Formula	Symmetry	Theory	Result
AgPu2S4	No. 227	r2SCAN+rVV10	site-projected magnetic moment of Pu 4.38 Bohr magnetons; site-projected magnetic moment of S -0.10 Bohr magnetons
MnFe2Ir	No. 139	DFT (r2SCAN)	site-projected magnetic moment of Mn -3.56 Bohr magnetons; site-projected magnetic moment of Fe 2.94 Bohr magnetons; site-projected magnetic moment of Ir 0.33 Bohr magnetons